Within HSE, Y6CrIn2N3 (C2/m) is found to have a volume of 20.9 Å³/atom.